First-principles data

1. α-cristobalite SiO<sub>2</sub>(101) with a surface NH<sub>2</sub> density of 4.9 nm⁻², etch step (*O)Si(OH)3 + H2O(g) → *OH + Si(OH)4(g) (H2O breaking the last Si-O back bond; once the site has reacted with 2 H2O), supercell cross-section 1.63 nm²: r2SCAN+rVV10 (remark: not checked against measurements; the surface is metastable, as it has a lower form) energy of adsorption before reaction (negative = favourable) -0.75 eV, reaction energy ΔE<sub>r</sub> (free reactants → free products) 0.68 eV, adsorbed product complex energy with respect to the isolated reactants -0.69 eV, desorption energy E<sub>des</sub> of the volatile product 1.36 eV
2. Si(100)(2×1)-F, one F atop each dimer atom, etch step (*Si)SiF3 + Br(g) → *Si• + SiBrF3(g) (Br• breaking the last Si-Si back bond; once the site has reacted with 2 F2), 1.18 nm^2 surface supercell: HSE06-D3(BJ)//r2SCAN+rVV10 (remark: not checked against measurements; without the halogen atom's spin-orbit coupling) adsorption energy of the reactant in the initial state, negative when bound -0.17 eV, reaction energy ΔE = E(separated products) − E(separated reactants) -1.69 eV